Relaxed structures from a DFT study of Bi on Ir's site at the 1/2⟨110⟩ 60° dislocation in Ir (Fm-3m)

They can include metastable forms and reference structures, such as a clean host or a free molecule. Learned potentials proposed many of the starting structures, and made any amorphous part.

The defect in the dipole's cell (BiIr629), relaxed in PBEsol with the first 426 atoms held:
630
Lattice="41.2196 0 -0.6772 1.2199 26.5685 0.7014 0 0 8.1259" pbc="T T T"
Ir 24.336 1.26 -0.314
Ir 26.027 3.374 -0.24
Ir 32.51 5.323 -0.163
Ir 27.737 5.492 -0.171
Ir 22.82 5.698 -0.175
Ir 37.247 5.254 -0.142
Ir 34.148 7.5 -0.118
Ir 38.822 7.468 -0.115
Ir 29.502 7.641 -0.119
Ir 24.94 7.872 -0.109
Ir 20.484 8.04 -0.073
Ir 35.735 9.694 -0.085
Ir 40.367 9.702 -0.11
Ir 31.114 9.81 -0.072
Ir 26.536 10.019 -0.053
Ir 16.011 7.983 0.024
Ir 21.998 10.23 -0.01
Ir 28.119 12.183 -0.007
Ir 23.564 12.403 0.025
Ir 17.475 10.246 0.074
Ir 19.005 12.484 0.07
Ir 25.146 14.57 0.064
Ir 15.953 14.682 0.139
Ir 20.551 14.695 0.09
Ir 26.728 16.74 0.107
Ir 22.118 16.889 0.12
Ir 12.946 10.178 0.213
Ir 14.444 12.432 0.158
Ir 11.351 14.57 0.23
Ir 23.715 19.074 0.159
Ir 25.382 21.24 0.206
Ir 11.497 7.925 0.259
Ir 9.859 12.287 0.304
Ir 27.056 23.379 0.269
Ir 23.893 25.694 0.313
Ir 8.376 9.992 0.387
Ir 5.27 12.09 0.448
Ir 6.76 14.384 0.36
Ir 2.274 7.549 0.544
Ir 6.922 7.704 0.468
Ir 3.773 9.811 0.503
Ir 3.997 3.19 0.607
Ir 0.762 5.301 0.563
Ir 5.506 5.436 0.586
Ir 7.292 1.122 0.678
Ir 8.803 3.365 0.669
Ir 10.305 5.602 0.677
Ir 12.145 1.304 0.775
Ir 17.028 1.386 0.948
Ir 13.699 3.519 0.879
Ir 21.9 1.357 1.022
Ir 18.641 3.585 1.041
Ir 26.766 1.15 1.052
Ir 28.447 3.265 1.122
Ir 23.597 3.489 1.104
Ir 15.245 5.711 1.092
Ir 34.88 5.274 1.2
Ir 39.614 5.263 1.228
Ir 30.131 5.398 1.186
Ir 25.317 5.599 1.183
Ir 20.22 5.746 1.175
Ir 36.484 7.469 1.239
Ir 41.159 7.496 1.235
Ir 31.819 7.558 1.235
Ir 27.206 7.746 1.238
Ir 18.258 8.008 1.315
Ir 22.705 7.995 1.259
Ir 33.421 9.737 1.276
Ir 38.051 9.682 1.26
Ir 28.818 9.905 1.289
Ir 24.265 10.141 1.319
Ir 30.401 12.073 1.334
Ir 19.733 10.259 1.379
Ir 25.842 12.299 1.363
Ir 21.284 12.469 1.398
Ir 27.432 14.466 1.405
Ir 22.851 14.649 1.43
Ir 6.988 25.452 1.382
Ir 13.752 7.978 1.495
Ir 15.216 10.219 1.49
Ir 16.726 12.467 1.462
Ir 13.652 14.636 1.533
Ir 18.251 14.704 1.465
Ir 24.428 16.827 1.468
Ir 15.171 16.891 1.512
Ir 19.802 16.921 1.481
Ir 12.038 19.034 1.535
Ir 26.037 19 1.513
Ir 16.707 19.131 1.51
Ir 21.382 19.122 1.511
Ir 8.789 21.141 1.481
Ir 13.537 21.285 1.504
Ir 18.272 21.353 1.531
Ir 10.291 23.387 1.456
Ir 15.081 23.522 1.514
Ir 11.82 25.629 1.454
Ir 12.154 12.372 1.579
Ir 9.054 14.484 1.645
Ir 10.546 16.768 1.584
Ir 7.398 18.868 1.626
Ir 23.007 21.306 1.554
Ir 24.653 23.467 1.613
Ir 19.867 23.557 1.579
Ir 16.652 25.742 1.564
Ir 21.483 25.749 1.647
Ir 9.222 7.81 1.74
Ir 10.664 10.097 1.656
Ir 7.565 12.187 1.735
Ir 26.309 25.604 1.682
Ir 6.079 9.893 1.807
Ir 1.602 3.119 1.934
Ir 3.131 5.362 1.928
Ir 4.603 7.618 1.871
Ir 1.461 9.747 1.895
Ir 2.972 12.011 1.86
Ir 4.875 1.031 1.997
Ir 6.399 3.274 1.99
Ir 7.892 5.521 1.958
Ir 9.719 1.218 2.072
Ir 11.224 3.461 2.081
Ir 14.583 1.353 2.225
Ir 19.468 1.397 2.347
Ir 16.165 3.555 2.34
Ir 12.782 5.647 2.277
Ir 24.336 1.26 2.395
Ir 21.138 3.581 2.435
Ir 26.027 3.374 2.469
Ir 32.51 5.323 2.546
Ir 27.737 5.492 2.538
Ir 17.706 5.741 2.507
Ir 22.82 5.698 2.534
Ir 37.247 5.254 2.567
Ir 34.148 7.5 2.59
Ir 38.822 7.468 2.594
Ir 29.502 7.641 2.589
Ir 24.94 7.872 2.6
Ir 20.484 8.04 2.636
Ir 35.735 9.694 2.624
Ir 40.367 9.702 2.598
Ir 31.114 9.81 2.636
Ir 16.011 7.983 2.732
Ir 26.536 10.019 2.656
Ir 21.998 10.23 2.698
Ir 28.119 12.183 2.702
Ir 23.564 12.403 2.733
Ir 17.475 10.246 2.783
Ir 19.005 12.484 2.778
Ir 25.146 14.57 2.772
Ir 15.953 14.682 2.848
Ir 20.551 14.695 2.799
Ir 26.728 16.74 2.816
Ir 17.486 16.921 2.847
Ir 22.118 16.889 2.828
Ir 11.166 21.22 2.848
Ir 7.888 23.301 2.78
Ir 12.688 23.464 2.837
Ir 9.407 25.544 2.772
Ir 12.946 10.178 2.922
Ir 14.444 12.432 2.867
Ir 11.351 14.57 2.938
Ir 12.857 16.839 2.896
Ir 9.711 18.96 2.923
Ir 14.371 19.093 2.871
Ir 19.045 19.142 2.863
Ir 23.715 19.074 2.867
Ir 25.382 21.24 2.915
Ir 15.905 21.333 2.87
Ir 20.639 21.343 2.898
Ir 17.475 23.554 2.904
Ir 14.233 25.7 2.857
Ir 11.497 7.925 2.968
Ir 9.859 12.287 3.013
Ir 8.244 16.68 2.993
Ir 27.056 23.379 2.977
Ir 22.258 23.529 2.953
Ir 23.893 25.694 3.022
Ir 19.07 25.762 2.969
Ir 8.376 9.992 3.096
Ir 6.76 14.384 3.069
Ir 6.922 7.704 3.177
Ir 3.773 9.811 3.212
Ir 5.27 12.09 3.156
Ir 3.997 3.19 3.316
Ir 0.762 5.301 3.272
Ir 5.506 5.436 3.295
Ir 2.274 7.549 3.253
Ir 7.292 1.122 3.386
Ir 8.803 3.365 3.377
Ir 10.305 5.602 3.386
Ir 12.145 1.304 3.484
Ir 13.699 3.519 3.587
Ir 17.028 1.386 3.657
Ir 21.9 1.357 3.731
Ir 18.641 3.585 3.749
Ir 26.766 1.15 3.761
Ir 28.447 3.265 3.831
Ir 23.597 3.489 3.813
Ir 15.245 5.711 3.801
Ir 34.88 5.274 3.908
Ir 39.614 5.263 3.937
Ir 30.131 5.398 3.894
Ir 25.317 5.599 3.892
Ir 20.22 5.746 3.883
Ir 36.484 7.469 3.947
Ir 41.159 7.496 3.944
Ir 31.819 7.558 3.943
Ir 27.206 7.746 3.947
Ir 18.258 8.008 4.023
Ir 22.705 7.995 3.968
Ir 33.421 9.737 3.985
Ir 38.051 9.682 3.968
Ir 28.818 9.905 3.998
Ir 24.265 10.141 4.028
Ir 30.401 12.073 4.043
Ir 19.733 10.259 4.088
Ir 25.842 12.299 4.071
Ir 21.284 12.469 4.106
Ir 27.432 14.466 4.114
Ir 22.851 14.649 4.139
Ir 6.988 25.452 4.091
Ir 13.752 7.978 4.203
Ir 15.216 10.219 4.199
Ir 16.726 12.467 4.17
Ir 13.652 14.636 4.241
Ir 18.251 14.704 4.174
Ir 24.428 16.827 4.177
Ir 15.171 16.891 4.221
Ir 19.802 16.921 4.19
Ir 12.038 19.034 4.244
Ir 26.037 19 4.222
Ir 16.707 19.132 4.218
Ir 21.382 19.122 4.219
Ir 8.789 21.141 4.19
Ir 13.537 21.285 4.213
Ir 18.272 21.353 4.239
Ir 10.291 23.387 4.164
Ir 15.081 23.522 4.222
Ir 11.82 25.629 4.163
Ir 12.154 12.372 4.288
Ir 10.546 16.768 4.292
Ir 7.398 18.868 4.335
Ir 23.007 21.306 4.263
Ir 24.653 23.467 4.322
Ir 19.867 23.557 4.287
Ir 16.652 25.742 4.273
Ir 9.222 7.81 4.449
Ir 10.664 10.097 4.365
Ir 7.565 12.187 4.444
Ir 9.054 14.484 4.353
Ir 26.309 25.604 4.39
Ir 21.483 25.749 4.355
Ir 6.079 9.893 4.516
Ir 1.602 3.119 4.642
Ir 3.131 5.362 4.637
Ir 4.603 7.618 4.579
Ir 1.461 9.747 4.604
Ir 2.972 12.011 4.569
Ir 4.875 1.031 4.705
Ir 6.399 3.274 4.699
Ir 7.892 5.521 4.667
Ir 9.719 1.218 4.78
Ir 11.224 3.461 4.79
Ir 14.583 1.353 4.933
Ir 16.165 3.555 5.048
Ir 12.782 5.647 4.985
Ir 24.336 1.26 5.103
Ir 19.468 1.397 5.056
Ir 21.138 3.581 5.144
Ir 26.027 3.374 5.178
Ir 27.737 5.492 5.246
Ir 17.706 5.741 5.216
Ir 22.82 5.698 5.243
Ir 32.51 5.323 5.254
Ir 37.247 5.254 5.275
Ir 34.148 7.5 5.299
Ir 38.822 7.468 5.302
Ir 29.502 7.641 5.298
Ir 24.94 7.872 5.308
Ir 20.484 8.04 5.344
Ir 35.735 9.694 5.333
Ir 40.367 9.702 5.307
Ir 31.114 9.81 5.345
Ir 16.011 7.983 5.441
Ir 26.536 10.019 5.365
Ir 21.998 10.23 5.407
Ir 28.119 12.183 5.411
Ir 23.564 12.403 5.442
Ir 17.475 10.246 5.492
Ir 19.005 12.484 5.487
Ir 25.146 14.57 5.481
Ir 20.551 14.695 5.508
Ir 26.728 16.74 5.525
Ir 22.118 16.889 5.537
Ir 7.888 23.301 5.489
Ir 12.688 23.464 5.546
Ir 9.407 25.544 5.481
Ir 12.946 10.178 5.63
Ir 14.444 12.432 5.576
Ir 11.351 14.57 5.647
Ir 15.953 14.682 5.556
Ir 12.857 16.839 5.605
Ir 17.486 16.921 5.556
Ir 9.711 18.96 5.631
Ir 14.371 19.093 5.58
Ir 19.045 19.142 5.572
Ir 23.715 19.074 5.576
Ir 11.166 21.22 5.557
Ir 25.382 21.24 5.623
Ir 15.905 21.333 5.579
Ir 20.639 21.343 5.607
Ir 17.475 23.554 5.613
Ir 14.233 25.7 5.565
Ir 11.497 7.925 5.676
Ir 9.859 12.287 5.722
Ir 8.244 16.68 5.702
Ir 27.056 23.379 5.686
Ir 22.258 23.529 5.662
Ir 23.893 25.694 5.73
Ir 19.07 25.762 5.678
Ir 8.376 9.992 5.804
Ir 6.76 14.384 5.778
Ir 6.922 7.704 5.885
Ir 3.773 9.811 5.921
Ir 5.27 12.09 5.865
Ir 3.997 3.19 6.024
Ir 0.762 5.301 5.981
Ir 5.506 5.436 6.003
Ir 2.274 7.549 5.961
Ir 7.292 1.122 6.095
Ir 8.803 3.365 6.086
Ir 10.305 5.602 6.094
Ir 12.145 1.304 6.192
Ir 13.699 3.519 6.296
Ir 17.028 1.386 6.366
Ir 21.9 1.357 6.439
Ir 26.766 1.15 6.47
Ir 28.447 3.265 6.539
Ir 23.597 3.489 6.521
Ir 18.641 3.585 6.458
Ir 15.245 5.711 6.509
Ir 34.88 5.274 6.617
Ir 39.614 5.263 6.645
Ir 30.131 5.398 6.603
Ir 25.317 5.599 6.6
Ir 20.22 5.746 6.592
Ir 36.484 7.469 6.656
Ir 41.159 7.496 6.652
Ir 31.819 7.558 6.652
Ir 27.206 7.746 6.655
Ir 18.258 8.008 6.732
Ir 22.705 7.995 6.677
Ir 33.421 9.737 6.694
Ir 38.051 9.682 6.677
Ir 28.818 9.905 6.707
Ir 24.265 10.141 6.737
Ir 19.733 10.259 6.796
Ir 30.401 12.073 6.752
Ir 25.842 12.299 6.78
Ir 21.284 12.469 6.815
Ir 27.432 14.466 6.823
Ir 22.851 14.649 6.848
Ir 6.988 25.452 6.799
Ir 13.752 7.978 6.912
Ir 15.216 10.219 6.908
Ir 16.726 12.467 6.879
Ir 18.251 14.704 6.882
Ir 24.428 16.827 6.886
Ir 15.171 16.891 6.929
Ir 19.802 16.921 6.899
Ir 26.037 19 6.931
Ir 16.707 19.132 6.927
Ir 21.382 19.122 6.928
Ir 8.789 21.141 6.899
Ir 13.537 21.285 6.922
Ir 18.272 21.353 6.948
Ir 10.291 23.387 6.873
Ir 15.081 23.522 6.931
Ir 11.82 25.629 6.871
Ir 12.154 12.372 6.997
Ir 13.652 14.636 6.95
Ir 10.546 16.768 7.001
Ir 7.398 18.868 7.043
Ir 12.038 19.034 6.952
Ir 23.007 21.306 6.971
Ir 24.653 23.467 7.03
Ir 19.867 23.557 6.996
Ir 16.652 25.742 6.982
Ir 10.664 10.097 7.074
Ir 9.054 14.484 7.062
Ir 26.309 25.604 7.099
Ir 21.483 25.749 7.064
Ir 9.222 7.81 7.158
Ir 6.079 9.893 7.224
Ir 7.565 12.187 7.153
Ir 3.131 5.362 7.346
Ir 4.603 7.618 7.288
Ir 1.461 9.747 7.313
Ir 2.972 12.011 7.277
Ir 4.875 1.031 7.414
Ir 1.602 3.119 7.351
Ir 6.399 3.274 7.407
Ir 7.892 5.521 7.376
Ir 9.719 1.218 7.489
Ir 11.224 3.461 7.498
Ir 14.583 1.353 7.642
Ir 12.782 5.647 7.694
Ir 19.468 1.397 7.765
Ir 16.165 3.555 7.757
Ir 21.138 3.581 7.852
Ir 17.706 5.741 7.925
Ir 7.888 23.301 8.198
Ir 9.407 25.544 8.19
Ir 12.857 16.839 8.313
Ir 17.486 16.921 8.265
Ir 9.711 18.96 8.34
Ir 14.371 19.093 8.289
Ir 19.045 19.142 8.28
Ir 11.166 21.22 8.266
Ir 15.905 21.333 8.287
Ir 20.639 21.343 8.316
Ir 12.688 23.464 8.254
Ir 17.475 23.554 8.321
Ir 14.233 25.7 8.274
Ir 8.244 16.68 8.411
Ir 22.258 23.529 8.371
Ir 19.07 25.762 8.387
Ir 34.012 0.875 -0.256
Ir 29.182 1.052 -0.292
Ir 38.838 0.837 -0.166
Ir 35.645 3.05 -0.185
Ir 30.853 3.176 -0.222
Ir 40.424 3.066 -0.124
Ir 37.292 11.89 -0.067
Ir 38.831 14.099 -0.061
Ir 40.347 16.344 -0.079
Ir 41.815 18.596 -0.092
Ir 32.689 11.983 -0.033
Ir 34.266 14.153 -0.003
Ir 29.711 14.356 0.036
Ir 35.828 16.32 0.02
Ir 31.3 16.527 0.078
Ir 37.35 18.493 0.068
Ir 32.911 18.691 0.133
Ir 28.349 18.903 0.155
Ir 34.848 20.828 0.219
Ir 30.12 21.056 0.209
Ir 31.857 23.184 0.283
Ir 28.721 25.506 0.338
Ir 3.67 16.475 0.431
Ir 40.406 20.887 0.384
Ir 36.671 23.027 0.38
Ir 33.564 25.299 0.371
Ir 0.674 11.946 0.55
Ir 2.178 14.204 0.508
Ir 38.445 25.173 0.456
Ir 2.468 0.959 0.61
Ir 41.846 23.088 0.552
Ir 36.43 0.829 1.138
Ir 31.598 0.957 1.076
Ir 33.251 3.101 1.148
Ir 38.031 3.04 1.198
Ir 41.111 14.141 1.249
Ir 34.988 11.92 1.306
Ir 39.595 11.897 1.262
Ir 36.547 14.099 1.327
Ir 38.098 16.3 1.328
Ir 2.152 25.298 1.294
Ir 31.989 14.248 1.371
Ir 33.566 16.411 1.407
Ir 29.019 16.636 1.449
Ir 39.561 18.613 1.356
Ir 3.984 20.989 1.356
Ir 5.487 23.213 1.397
Ir 35.132 18.556 1.465
Ir 30.638 18.795 1.498
Ir 37.772 20.853 1.64
Ir 32.486 20.951 1.585
Ir 27.738 21.15 1.566
Ir 29.44 23.285 1.63
Ir 5.952 16.58 1.706
Ir 34.266 23.057 1.663
Ir 31.138 25.405 1.704
Ir 4.47 14.286 1.787
Ir 2.844 18.65 1.825
Ir 39.355 23.013 1.788
Ir 35.998 25.226 1.768
Ir 0.048 0.891 1.922
Ir 1.394 16.397 1.87
Ir 40.92 25.232 1.895
Ir 29.18 1.053 2.418
Ir 38.848 0.843 2.543
Ir 34.017 0.867 2.453
Ir 35.642 3.051 2.524
Ir 30.852 3.175 2.486
Ir 1.56 20.937 2.542
Ir 40.425 3.068 2.586
Ir 37.292 11.889 2.641
Ir 38.829 14.108 2.648
Ir 40.351 16.356 2.619
Ir 41.816 18.59 2.611
Ir 32.69 11.984 2.675
Ir 34.265 14.156 2.707
Ir 29.713 14.358 2.744
Ir 35.833 16.324 2.728
Ir 3.065 23.139 2.684
Ir 4.569 25.366 2.702
Ir 31.298 16.522 2.786
Ir 37.348 18.523 2.766
Ir 32.893 18.668 2.837
Ir 6.404 21.056 2.813
Ir 28.352 18.904 2.863
Ir 35.191 20.876 2.914
Ir 30.121 21.057 2.918
Ir 40.313 20.876 3.042
Ir 36.843 22.991 3.049
Ir 31.857 23.185 2.992
Ir 28.722 25.506 3.047
Ir 3.67 16.475 3.14
Ir 5.11 18.759 3.067
Ir 33.557 25.305 3.074
Ir 2.179 14.202 3.214
Ir 38.47 25.189 3.171
Ir 2.463 0.955 3.318
Ir 0.676 11.941 3.258
Ir 41.824 23.07 3.257
Ir 36.433 0.83 3.847
Ir 31.598 0.957 3.788
Ir 38.033 3.042 3.908
Ir 33.251 3.101 3.853
Ir 34.988 11.92 4.014
Ir 39.594 11.899 3.968
Ir 36.547 14.098 4.036
Ir 41.11 14.146 3.953
Ir 38.101 16.297 4.026
Ir 2.14 25.29 4.003
Ir 31.988 14.247 4.082
Ir 33.565 16.408 4.116
Ir 39.562 18.61 4.09
Ir 3.977 20.993 4.061
Ir 5.496 23.213 4.104
Ir 29.02 16.637 4.159
Ir 35.123 18.564 4.16
Ir 30.639 18.797 4.21
Ir 32.493 20.95 4.245
Ir 37.75 20.799 4.251
Ir 27.739 21.15 4.271
Ir 34.289 23.069 4.344
Ir 29.441 23.284 4.338
Ir 5.952 16.579 4.414
Ir 35.998 25.232 4.449
Ir 31.137 25.404 4.411
Ir 4.47 14.286 4.496
Ir 2.847 18.649 4.531
Ir 39.307 22.991 4.512
Ir 0.043 0.887 4.628
Ir 1.396 16.395 4.575
Ir 40.902 25.222 4.601
Ir 29.182 1.051 5.127
Ir 34.012 0.879 5.164
Ir 35.645 3.05 5.232
Ir 30.853 3.176 5.195
Ir 1.57 20.934 5.237
Ir 38.837 0.835 5.251
Ir 40.424 3.066 5.294
Ir 40.35 16.342 5.323
Ir 41.822 18.584 5.31
Ir 37.291 11.89 5.35
Ir 32.689 11.982 5.383
Ir 34.263 14.15 5.416
Ir 38.83 14.099 5.357
Ir 35.825 16.32 5.435
Ir 37.344 18.457 5.431
Ir 3.074 23.138 5.395
Ir 4.571 25.366 5.409
Ir 29.711 14.356 5.454
Ir 31.3 16.528 5.495
Ir 32.91 18.694 5.55
Ir 6.405 21.056 5.519
Ir 28.35 18.903 5.572
Ir 34.846 20.83 5.616
Ir 30.122 21.057 5.626
Ir 40.375 20.854 5.74
Ir 36.673 23.032 5.728
Ir 31.858 23.186 5.697
Ir 5.107 18.758 5.776
Ir 33.563 25.301 5.778
Ir 28.721 25.505 5.756
Ir 2.178 14.203 5.923
Ir 3.67 16.476 5.851
Ir 38.445 25.169 5.879
Ir 2.467 0.957 6.026
Ir 0.673 11.946 5.966
Ir 41.843 23.076 5.953
Ir 31.6 0.953 6.494
Ir 36.421 0.826 6.556
Ir 38.032 3.04 6.616
Ir 33.253 3.098 6.564
Ir 34.988 11.919 6.723
Ir 39.594 11.899 6.679
Ir 36.547 14.103 6.745
Ir 41.111 14.144 6.664
Ir 38.095 16.311 6.743
Ir 2.153 25.294 6.706
Ir 31.988 14.249 6.79
Ir 33.562 16.406 6.825
Ir 39.6 18.537 6.762
Ir 3.988 20.987 6.773
Ir 5.489 23.213 6.812
Ir 29.022 16.638 6.867
Ir 35.146 18.555 6.874
Ir 30.642 18.798 6.918
Bi 37.724 20.878 7.002
Ir 32.503 20.966 6.979
Ir 27.754 21.152 6.981
Ir 29.453 23.286 7.047
Ir 5.953 16.579 7.123
Ir 34.299 23.074 7.068
Ir 31.14 25.405 7.121
Ir 4.47 14.285 7.205
Ir 2.841 18.652 7.243
Ir 39.46 23.061 7.23
Ir 36.002 25.212 7.17
Ir 0.048 0.891 7.337
Ir 1.394 16.394 7.287
Ir 40.964 25.256 7.314
Ir 1.541 20.935 7.944
Ir 3.071 23.133 8.102
Ir 4.571 25.366 8.118
Ir 6.403 21.057 8.228
Ir 5.105 18.76 8.486
